Calculated properties

SiO2(101) surface (α-cristobalite) bearing 4.9 OH/nm² as single silanols, reaction O-Zr(NMe2)3* + NH2 → O-Zr(NMe2)2(NMeCH2)* + NH3 (hydrogen abstraction by a radical; following O-H* + Zr(NMe2)4 → O-Zr(NMe2)3* + HNMe2; the grafted Zr is bonded to one O and one OH of the surface), 1.63 nm² cell | r2SCAN+rVV10 (remark: not checked against measurements; a lower path may exist; depends on whether the radical takes a hydrogen bond; the starting surface has a lower form) | activation barrier (from the adsorbed state): 0.01 eV | transition-state energy (relative to the separated reactants): -0.11 eV | reverse barrier (from the adsorbed products): 1.03 eV | overall barrier (largest rise from any state to a later one, desorption included): 0.15 eV